Computed values

With DFT-r2SCAN, we obtain for orthorhombic Rh₅Ta₂Ti (No. 55) an average Bader charge of Ti of 1.53 e, an average Bader charge of Ta of 1.49 e and an average Bader charge of Rh of -0.90 e.
With r2SCAN+rVV10, we obtain for triclinic ScPSe₂S₂ (No. 2) an average Bader charge of Sc of 1.83 e, an average Bader charge of P of 1.00 e, an average Bader charge of Se of -0.54 e and an average Bader charge of S of -0.88 e.